Relaxed structures from a DFT study of Ce on Al's site in YAl3N4 (Cm)

They can include metastable forms and reference structures, such as a clean host or a free molecule. Learned potentials proposed many of the starting structures, and made any amorphous part.

A periodic cell (26 Al, 1 Ce, 36 N and 9 Y atoms, charge -1, atomic moments summing to 1.5 μB), relaxed in DD-RSH-CAM:
72
Lattice="0 -9.8123 0 9.1326 0 5.0285 -8.6343 -4.9061 5.0669" pbc="T T T"
Y 0.056 -9.813 0.056
N 0.138 -4.906 1.304
N 0.147 -8.145 1.364
N 0.154 -1.658 1.383
Al 1.851 -4.907 2.045
Al 1.904 -8.08 2.059
Al 1.913 -1.731 2.071
Al -1.45 -8.139 2.342
Al -1.45 -1.665 2.347
Al -1.349 -4.906 2.426
N -1.56 -9.804 3.179
N 4.757 -8.169 3.372
N -1.255 -6.545 3.416
N 4.704 -4.908 3.445
N -1.251 -3.263 3.415
N 4.765 -1.651 3.366
N 1.492 -7.83 3.874
N 1.239 -4.91 3.895
N 1.515 -1.999 3.894
N -4.664 -9.808 3.968
N 7.187 -6.551 3.994
N -4.59 -6.531 3.967
N -4.586 -3.275 3.971
N 7.193 -3.259 3.995
Al 6.326 -8.179 4.435
Al 0.397 -6.472 4.401
Al 0.399 -3.347 4.407
Al 6.332 -1.631 4.43
Al -5.5 -11.463 4.484
Ce 0.513 -9.828 4.501
Al -5.502 -8.156 4.484
Al -5.507 -4.904 4.467
Al 6.304 -4.905 4.489
Y -2.755 -9.816 5.007
Y 3.331 -8.183 5.029
Y 3.134 -4.9 4.996
Y 3.355 -1.626 5.035
Y -2.676 -13.079 5.074
Y -2.68 -6.549 5.072
N -2.534 -11.418 6.382
N 3.344 -9.809 6.432
N -2.527 -8.215 6.376
N 5.943 -8.128 6.414
N 3.331 -6.5 6.37
N -2.562 -4.908 6.398
N 3.335 -3.306 6.377
N 5.944 -1.676 6.414
N -5.771 -11.412 6.471
N -5.768 -8.211 6.472
N 0.091 -6.546 6.532
N -5.83 -4.905 6.481
N 6.021 -4.904 6.499
N 0.089 -3.267 6.53
N 0.125 -9.815 6.932
Al 5.09 -9.806 7.145
Al 5.023 -6.507 7.11
Al 5.026 -3.301 7.114
Al -0.879 -11.432 7.225
Al -0.874 -8.193 7.225
Al -0.862 -4.907 7.162
Al -4.016 -11.433 7.497
Al -4.01 -8.198 7.493
Al 1.881 -6.533 7.496
Al -4.081 -4.908 7.498
Al 1.88 -3.278 7.495
Al 1.942 -9.812 7.62
N 2.039 -11.496 8.535
N 2.035 -8.127 8.537
N 1.994 -4.904 8.505
N -1.376 -4.904 9.046
Y 0.503 -11.451 10.067
Y 0.506 -8.166 10.079

A periodic cell (26 Al, 1 Ce, 36 N and 9 Y atoms, charge -2, atomic moments summing to 2 μB), relaxed in DD-RSH-CAM:
72
Lattice="0 -9.8123 0 9.1326 0 5.0285 -8.6343 -4.9061 5.0669" pbc="T T T"
Y 0.026 -9.813 0.101
N 0.14 -4.905 1.236
N 0.163 -8.158 1.425
N 0.164 -1.656 1.427
Al 1.821 -4.905 2.036
Al 1.94 -8.066 2.078
Al 1.943 -1.746 2.077
Al -1.52 -8.095 2.284
Al -1.523 -1.721 2.28
Al -1.346 -4.906 2.374
N -1.823 -9.815 2.917
N -1.257 -6.524 3.33
N -1.258 -3.288 3.332
N 4.719 -8.192 3.386
N 4.72 -1.62 3.384
N 4.645 -4.906 3.511
N 1.585 -7.848 3.919
N 1.174 -4.907 3.875
N 1.59 -1.968 3.918
N -4.602 -9.811 3.997
N 7.24 -9.81 3.99
N -4.547 -6.531 4.001
N 7.202 -6.54 3.976
N -4.546 -3.277 4
N 7.201 -3.269 3.976
Ce 0.368 -9.819 4.21
Al 6.314 -8.157 4.4
Al 0.377 -6.527 4.384
Al 0.38 -3.288 4.385
Al 6.315 -1.653 4.398
Al -5.457 -11.443 4.491
Al -5.457 -8.178 4.491
Al -5.467 -4.904 4.519
Al 6.293 -4.904 4.482
Y 3.051 -4.906 5.01
Y -2.599 -13.025 5.079
Y -2.632 -9.809 5.051
Y 3.394 -8.139 5.14
Y -2.597 -6.599 5.078
Y 3.4 -1.674 5.14
N 5.893 -1.754 6.346
N 3.386 -9.812 6.439
N 5.894 -8.057 6.35
N 3.328 -6.457 6.429
N -2.531 -4.906 6.373
N 3.326 -3.356 6.428
N -5.791 -11.403 6.484
N -2.609 -11.411 6.462
N -5.79 -8.222 6.482
N -2.61 -8.211 6.464
N -5.808 -4.905 6.528
N 6.021 -4.906 6.487
N 0.104 -6.519 6.58
N 0.101 -3.289 6.574
N 0.149 -9.809 6.875
Al 5.033 -6.466 7.131
Al 5.032 -3.344 7.131
Al -0.872 -11.407 7.157
Al 5.249 -9.811 7.201
Al -0.872 -8.213 7.156
Al -0.848 -4.905 7.178
Al -4.071 -11.426 7.53
Al -4.071 -8.2 7.53
Al 1.875 -6.521 7.543
Al -4.032 -4.907 7.473
Al 1.874 -3.292 7.543
Al 1.935 -9.812 7.583
N 2.07 -11.487 8.539
N 2.072 -8.137 8.539
N 2.011 -4.905 8.588
Y 0.517 -11.479 10.054
Y 0.518 -8.145 10.051

A periodic cell (26 Al, 1 Ce, 36 N and 9 Y atoms, charge -3, atomic moments summing to 1.4 μB), relaxed in DD-RSH-CAM with forces of up to 0.16 eV/Å left:
72
Lattice="0 -9.8123 0 9.1326 0 5.0285 -8.6343 -4.9061 5.0669" pbc="T T T"
N 0.164 -4.896 1.055
N 0.173 -8.216 1.203
N 0.168 -1.617 1.214
Al 1.885 -4.921 1.822
Al 1.937 -8.164 1.899
Al 1.936 -1.65 1.905
Al -1.411 -4.918 2.111
Al -1.453 -8.195 2.187
Al -1.458 -1.612 2.194
N -1.321 -6.534 3.019
N -1.313 -3.283 3.053
N -1.479 -9.815 3.19
N 4.694 -8.169 3.376
N 4.674 -1.631 3.398
N 4.54 -4.914 3.469
N 1.251 -4.918 3.601
N 1.543 -7.976 3.706
N 1.5 -1.84 3.723
Al 0.383 -3.301 3.808
N -4.56 -9.812 3.937
N -4.403 -6.55 4.012
Al 0.33 -6.548 3.986
N -4.388 -3.259 4.019
N 7 -6.497 4.127
N 6.976 -3.312 4.118
N 6.985 -9.801 4.186
Al -5.357 -11.474 4.505
Al 6.214 -8.157 4.51
Al -5.359 -8.148 4.516
Al 6.211 -1.646 4.51
Ce 0.406 -9.754 4.604
Al -5.283 -4.909 4.56
Al 6.126 -4.905 4.551
Y -2.725 -9.793 5.025
Y 3.295 -8.096 5.046
Y -2.373 -6.566 5.039
Y 2.948 -4.914 5.022
Y -2.385 -3.273 5.044
Y 3.262 -1.713 5.047
N 3.223 -9.813 6.306
N -5.716 -11.44 6.41
N -2.524 -11.426 6.399
N -5.723 -8.192 6.428
N -2.561 -8.188 6.429
N 5.829 -8.168 6.436
N 3.292 -6.487 6.416
N -2.467 -4.918 6.409
N 3.292 -3.327 6.404
N 5.839 -1.648 6.446
N -5.696 -4.913 6.483
N 5.888 -4.901 6.476
Al 4.998 -9.812 7.101
Al 5.023 -3.305 7.146
N 0.096 -9.805 7.152
Al 5.03 -6.506 7.151
Al -0.948 -11.456 7.417
Al -0.944 -8.13 7.39
N 0.079 -13.086 7.533
Al -4.046 -11.442 7.493
Al -4.064 -8.179 7.515
Al -3.993 -4.908 7.486
Al -0.924 -4.915 7.473
Al 1.961 -13.097 7.7
Al 1.979 -9.811 7.677
N 0.092 -6.524 7.7
Al 1.967 -6.525 7.721
N 2.228 -11.447 8.577
N 2.236 -8.185 8.583
N 2.299 -4.893 8.64
Y 0.477 -11.509 9.893
Y 0.462 -8.104 9.857
Y 0.502 -4.926 9.873

A periodic cell (26 Al, 1 Ce, 36 N and 9 Y atoms, charge -2, atomic moments summing to 0.9 μB), relaxed in DD-RSH-CAM:
72
Lattice="0 -9.8123 0 9.1326 0 5.0285 -8.6343 -4.9061 5.0669" pbc="T T T"
Y 0.046 -9.806 0.073
N 0.136 -4.88 1.263
N 0.176 -8.149 1.401
N 0.152 -1.675 1.355
Al 1.832 -4.897 2.039
Al 1.945 -8.071 2.069
Al 1.9 -1.741 2.067
Al -1.465 -8.115 2.324
Al -1.474 -1.703 2.29
Al -1.361 -4.873 2.384
N -1.7 -9.836 3.009
N 4.77 -8.16 3.345
N -1.268 -6.489 3.324
N -1.264 -3.254 3.402
N 4.728 -1.632 3.394
N 4.674 -4.92 3.469
N 1.564 -7.799 3.889
N 1.202 -4.916 3.882
N 1.496 -1.991 3.879
N -4.599 -9.801 4.014
N -4.546 -6.528 3.982
N 7.211 -6.535 3.98
N -4.584 -3.273 3.961
N 7.192 -3.264 3.964
Ce 0.487 -9.749 4.421
Al 6.336 -8.161 4.412
Al 0.363 -6.507 4.373
Al 0.39 -3.337 4.384
Al 6.315 -1.648 4.415
Al -5.469 -11.44 4.484
Al -5.459 -8.162 4.494
Al -5.486 -4.91 4.481
Al 6.295 -4.894 4.474
Y -2.648 -9.757 5.014
Y 3.092 -4.921 4.995
Y -2.679 -13.079 5.07
Y 3.325 -11.42 5.06
Y 3.4 -8.195 5.062
Y -2.601 -6.598 5.072
N -2.516 -11.401 6.37
N 5.948 -8.085 6.371
N 3.337 -6.495 6.392
N -2.553 -4.923 6.385
N 3.309 -3.322 6.372
N 5.936 -1.733 6.37
N -5.767 -11.402 6.464
N 3.441 -9.812 6.482
N -5.792 -8.21 6.482
N -2.624 -8.206 6.46
N -5.822 -4.907 6.482
N 6.01 -4.888 6.474
N 0.091 -3.264 6.543
N 0.095 -6.515 6.57
N 0.159 -9.81 6.888
Al 5.038 -6.49 7.112
Al 5.008 -3.309 7.09
Al -0.852 -11.419 7.208
Al 5.218 -9.816 7.188
Al -0.89 -8.195 7.153
Al -0.86 -4.902 7.171
Al -4.009 -11.414 7.484
Al -4.077 -8.191 7.529
Al 1.884 -6.525 7.508
Al -4.073 -4.915 7.49
Al 1.883 -3.279 7.511
Al 1.979 -9.805 7.601
N 2.055 -11.483 8.54
N 2.082 -8.128 8.53
N 2.004 -4.901 8.536
N -1.383 -4.901 9.05
Y 0.512 -8.159 10.017
Y 0.52 -11.458 10.079

A periodic cell (27 Al, 36 N and 9 Y atoms), relaxed in DD-RSH-CAM with forces of up to 0.18 eV/Å left:
72
Lattice="0 -9.8123 0 9.1326 0 5.0285 -8.6343 -4.9061 5.0669" pbc="T T T"
Y 0.026 -9.811 0.024
Y 0.026 -6.543 0.026
Y 0.026 -3.274 0.02
N 0.162 -8.178 1.361
N 0.161 -4.908 1.362
N 0.161 -1.637 1.361
Al 1.864 -8.176 2.116
Al 1.864 -4.907 2.114
Al 1.865 -1.632 2.112
Al -1.309 -8.177 2.482
Al -1.31 -4.908 2.483
Al -1.31 -1.635 2.484
N -1.193 -9.811 3.476
N 4.728 -8.178 3.464
N -1.191 -6.542 3.479
N 4.73 -4.908 3.463
N -1.196 -3.271 3.476
N 4.73 -1.634 3.464
N -4.609 -9.811 4.001
N 1.313 -8.173 3.99
N -4.608 -6.538 4.002
N 1.313 -4.904 3.988
N -4.608 -3.267 3.997
N 1.316 -1.632 3.987
Al -5.504 -11.447 4.508
Al 0.42 -9.811 4.494
Al -5.501 -8.176 4.509
Al 6.34 -8.176 4.482
Al 0.422 -6.538 4.498
Al -5.503 -4.903 4.506
Al 6.343 -4.905 4.481
Al 0.421 -3.267 4.492
Al 6.343 -1.633 4.482
Y -2.688 -13.084 5.076
Y 3.236 -11.448 5.065
Y -2.688 -9.809 5.079
Y 3.238 -8.178 5.065
Y -2.688 -6.547 5.081
Y 3.238 -4.906 5.065
N -2.55 -11.447 6.413
N 3.371 -9.812 6.403
N -2.553 -8.178 6.417
N 3.372 -6.543 6.405
N -2.551 -4.908 6.413
N 3.37 -3.272 6.402
N 0.12 -9.809 6.545
N 6.045 -8.175 6.535
N 6.043 -4.906 6.533
N 0.12 -3.269 6.539
N 6.045 -1.633 6.534
N -5.802 -11.448 6.56
N -5.804 -8.176 6.56
N 0.119 -6.541 6.552
N -5.801 -4.902 6.558
Al -0.848 -11.445 7.166
Al 5.075 -9.81 7.155
Al -0.849 -8.176 7.17
Al 5.075 -6.541 7.156
Al -0.849 -4.906 7.166
Al 5.074 -3.269 7.151
Al -4.02 -11.449 7.535
Al 1.899 -9.812 7.524
Al -4.024 -8.177 7.539
Al 1.899 -6.544 7.526
Al -4.022 -4.906 7.535
Al 1.899 -3.271 7.523
N 2.017 -11.448 8.517
N 2.018 -8.178 8.521
N 2.017 -4.907 8.517
N -1.398 -11.447 9.041
N -1.396 -8.174 9.046
N -1.397 -4.903 9.042

A periodic cell (26 Al, 1 Ce, 36 N and 9 Y atoms, charge -3, atomic moments summing to 1.4 μB), relaxed in HSE06:
72
Lattice="0 -9.8123 0 9.1326 0 5.0285 -8.6343 -4.9061 5.0669" pbc="T T T"
N 0.165 -4.894 1.065
N 0.175 -8.215 1.206
N 0.169 -1.618 1.22
Al 1.886 -4.919 1.83
Al 1.939 -8.169 1.901
Al 1.937 -1.645 1.91
Al -1.416 -4.913 2.114
Al -1.455 -8.194 2.183
Al -1.46 -1.607 2.193
N -1.33 -6.532 3.014
N -1.322 -3.278 3.053
N -1.478 -9.809 3.18
N 4.691 -8.171 3.373
N 4.672 -1.631 3.397
N 4.532 -4.915 3.465
N 1.237 -4.924 3.609
N 1.542 -7.99 3.71
N 1.498 -1.833 3.729
Al 0.382 -3.296 3.806
N -4.56 -9.813 3.944
N -4.402 -6.551 4.017
Al 0.326 -6.564 3.978
N -4.388 -3.259 4.022
N 6.995 -6.496 4.118
N 6.974 -3.313 4.108
N 6.986 -9.801 4.183
Al -5.357 -11.476 4.509
Al 6.213 -8.157 4.509
Al -5.356 -8.148 4.521
Al 6.12 -4.903 4.55
Al 6.211 -1.647 4.511
Ce 0.408 -9.754 4.619
Al -5.277 -4.909 4.563
Y -2.706 -9.792 5.023
Y 3.297 -8.1 5.045
Y -2.371 -6.569 5.038
Y 2.942 -4.915 5.021
Y -2.384 -3.268 5.043
Y 3.262 -1.71 5.047
N 3.232 -9.811 6.319
N -5.721 -11.44 6.414
N -2.529 -11.424 6.404
N -5.726 -8.191 6.434
N -2.565 -8.188 6.43
N 5.826 -8.165 6.434
N 3.3 -6.487 6.417
N -2.471 -4.917 6.408
N 3.296 -3.329 6.409
N 5.836 -1.647 6.445
N -5.696 -4.913 6.484
N 5.886 -4.899 6.474
N 0.105 -9.808 7.147
Al 5.003 -9.81 7.107
Al 5.027 -3.303 7.149
Al 5.037 -6.505 7.157
Al -0.946 -11.454 7.404
Al -0.941 -8.135 7.375
N 0.079 -13.088 7.507
Al -4.054 -11.443 7.495
Al -4.067 -8.18 7.517
Al -3.996 -4.91 7.489
Al -0.925 -4.915 7.464
Al 1.962 -13.098 7.699
Al 1.984 -9.812 7.686
N 0.094 -6.524 7.681
Al 1.976 -6.524 7.719
N 2.227 -11.451 8.578
N 2.238 -8.182 8.583
N 2.303 -4.893 8.639
Y 0.477 -11.504 9.892
Y 0.462 -8.107 9.855
Y 0.505 -4.927 9.873

A periodic cell (26 Al, 1 Ce, 36 N and 9 Y atoms, charge -1, atomic moments summing to 1.5 μB), relaxed in r2SCAN with forces of up to 0.17 eV/Å left:
72
Lattice="0 -9.8123 0 9.1326 0 5.0285 -8.6343 -4.9061 5.0669" pbc="T T T"
Y 0.044 -9.814 0.06
N 0.144 -4.909 1.295
N 0.16 -8.152 1.389
N 0.16 -1.664 1.389
Al 1.848 -4.906 2.044
Al 1.918 -8.081 2.057
Al 1.915 -1.73 2.061
Al -1.463 -8.126 2.322
Al -1.464 -1.691 2.322
Al -1.344 -4.91 2.416
N -1.605 -9.816 3.103
N 4.729 -8.184 3.379
N -1.241 -6.549 3.387
N -1.243 -3.272 3.386
N 4.726 -1.626 3.38
N 4.685 -4.907 3.454
N 1.513 -7.863 3.88
N 1.221 -4.906 3.893
N 1.512 -1.949 3.884
N -4.636 -9.809 3.985
N 7.179 -6.552 3.98
N -4.588 -6.53 3.974
N -4.588 -3.277 3.974
N 7.177 -3.259 3.979
Ce 0.428 -9.807 4.433
Al 6.319 -8.18 4.424
Al 0.396 -6.493 4.414
Al 0.395 -3.318 4.414
Al 6.316 -1.632 4.423
Al -5.482 -11.454 4.489
Al -5.483 -8.166 4.49
Al -5.495 -4.905 4.481
Al 6.299 -4.906 4.481
Y -2.701 -9.807 5.037
Y 3.121 -4.903 5.001
Y -2.656 -13.06 5.07
Y 3.335 -8.175 5.086
Y -2.655 -6.562 5.071
Y 3.333 -1.634 5.087
N -2.557 -11.422 6.425
N -2.565 -8.198 6.43
N 5.936 -8.115 6.396
N 3.34 -6.492 6.397
N -2.542 -4.904 6.396
N 3.34 -3.317 6.399
N 5.936 -1.697 6.396
N -5.777 -11.412 6.473
N 3.39 -9.81 6.46
N -5.78 -8.21 6.474
N 0.101 -6.545 6.525
N -5.825 -4.906 6.499
N 6.027 -4.906 6.491
N 0.101 -3.268 6.526
N 0.132 -9.813 6.905
Al 5.039 -6.498 7.121
Al 5.039 -3.312 7.121
Al -0.871 -11.429 7.202
Al 5.144 -9.812 7.166
Al -0.875 -8.197 7.199
Al -0.846 -4.906 7.156
Al -4.044 -11.435 7.514
Al -4.049 -8.188 7.516
Al 1.874 -6.532 7.507
Al -4.061 -4.906 7.475
Al 1.874 -3.28 7.507
Al 1.94 -9.812 7.601
N 2.055 -11.49 8.524
N 2.055 -8.133 8.525
N 2.003 -4.906 8.513
N -1.391 -4.906 9.034
Y 0.505 -11.462 10.06
Y 0.504 -8.167 10.059

A periodic cell (26 Al, 1 Ce, 36 N and 9 Y atoms, charge -1, atomic moments summing to 1.5 μB), relaxed in r2SCAN with forces of up to 0.20 eV/Å left:
72
Lattice="0 -9.8123 0 9.1326 0 5.0285 -8.6343 -4.9061 5.0669" pbc="T T T"
Y 0.05 -9.809 0.057
N 0.142 -4.904 1.304
N 0.15 -8.142 1.38
N 0.161 -1.655 1.397
Al 1.852 -4.906 2.042
Al 1.906 -8.089 2.057
Al 1.921 -1.724 2.062
Al -1.46 -8.131 2.331
Al -1.458 -1.67 2.335
Al -1.346 -4.904 2.426
N -1.581 -9.803 3.142
N 4.735 -8.184 3.375
N -1.248 -6.547 3.4
N 4.694 -4.904 3.448
N -1.243 -3.26 3.394
N 4.75 -1.635 3.361
N 1.497 -7.859 3.876
N 1.228 -4.907 3.891
N 1.524 -1.973 3.884
N -4.66 -9.813 3.967
N 7.173 -6.552 3.983
N -4.595 -6.529 3.968
N -4.59 -3.28 3.971
N 7.179 -3.258 3.991
Al 6.319 -8.182 4.428
Al 0.397 -6.486 4.406
Al 0.397 -3.328 4.411
Al 6.325 -1.626 4.425
Al -5.491 -11.463 4.488
Ce 0.477 -9.837 4.465
Al -5.489 -8.163 4.486
Al -5.504 -4.904 4.474
Al 6.3 -4.906 4.488
Y -2.74 -9.828 5.032
Y 3.127 -4.901 4.999
Y -2.663 -13.069 5.074
Y 3.327 -8.183 5.065
Y -2.673 -6.554 5.071
Y 3.355 -1.631 5.064
N -2.558 -11.427 6.421
N -2.529 -8.213 6.401
N 5.933 -8.121 6.403
N 3.337 -6.496 6.389
N -2.545 -4.907 6.402
N 3.341 -3.312 6.394
N 5.938 -1.684 6.403
N -5.777 -11.415 6.473
N 3.37 -9.813 6.45
N -5.765 -8.211 6.471
N 0.095 -6.548 6.525
N -5.827 -4.904 6.486
N 6.028 -4.905 6.497
N 0.094 -3.265 6.524
N 0.134 -9.809 6.924
Al 5.033 -6.502 7.117
Al 5.038 -3.306 7.121
Al -0.877 -11.424 7.206
Al 5.117 -9.808 7.16
Al -0.865 -8.195 7.222
Al -0.847 -4.905 7.157
Al -4.044 -11.437 7.515
Al -4.023 -8.194 7.501
Al 1.873 -6.533 7.499
Al -4.071 -4.905 7.476
Al 1.872 -3.276 7.498
Al 1.943 -9.81 7.612
N 2.05 -11.495 8.525
N 2.049 -8.127 8.528
N 1.998 -4.904 8.501
N -1.385 -4.903 9.035
Y 0.502 -11.451 10.058
Y 0.507 -8.161 10.072
